compound	symmetry	system	functional	remark	result
tetragonal RuO<sub>2</sub>	No. 136	cleavage along the (001) plane, rutile phase, mixed Ru/O termination on both faces, cut through a 1.55 Å interlayer gap	r2SCAN	not checked against measurements; alternating moments, which are left out, would lower it	unrelaxed work of separation (both surfaces combined) 5.23 J/m²; critical cleavage stress σ<sub>c</sub> for rigid separation 46.7 GPa; opening δ at σ<sub>max</sub> 0.41 Å; rigid separation energy per cut bond 1.64 eV
HfC	Fm-3m	cleavage on the (111) plane, cut between atomic planes 1.34 Å apart, with Hf outermost on one side and C on the other	RPBE on rescaled r2SCAN geometries	not checked against measurements; may be of another magnetic state	unrelaxed work of separation (both surfaces combined) 10.49 J/m²; rigid-block cohesive strength estimated at the separation of maximum traction in r2SCAN 65.5 GPa